Simulation summary

Formula	Space group	System	Theory	Average DOS within approximately ±0.4 eV of the Fermi level [states/eV per atom]
CaRuBi2O8	P2/m	neutral O vacancy (site 1 of 3), 24-atom cell	DFT-LDA	0.452
hexagonal YAuSi	P6_3/mmc, #194	Ga substituting for Si (Ga_Si), site fraction 1/8	HSEsol	0.303
TiMoPd	P4/nmm	-	vdW-DF2	0.672
monoclinic Pt4AuZn10	C2/m, #12	neutral Au antisite on the Pt site (Au_Pt) (site 1 of 2), periodic cell with 45 atoms	HSE	0.279
cubic MgPtCu4	F-43m, #216	neutral Cu antisite on the Mg site (Cu_Mg), periodic cell with 24 atoms	BEEF-vdW	0.363
trigonal ordered NbWS3.5Te0.5	P3m1, #156	Sb substituting for Nb (Sb_Nb) (3-fold site), 25% Sb-doped	r²SCAN+D3(BJ)	0.367
monoclinic SrCa2YSe4	P2/m, #10	neutral Ca vacancy (V_Ca) (site 2 of 2), periodic cell with 32 atoms	r²SCAN+D3(BJ)	0.199
orthorhombic CaIrInGa2Al	Pmma, #51	-	r²SCAN	0.247